Within DFT-r2SCAN, a Zr substitutional on Ga in GaN (charge +1) is found to have a distance from Zr to N (the 3 nearest N) of 2.05 Å, a stretching force constant between Zr and N (the 3 nearest N) of 13.7 eV/Å², a distance from Zr to N (the 4th nearest N) of 2.06 Å and a stretching force constant between Zr and N (the 4th nearest N) of 12.5 eV/Å².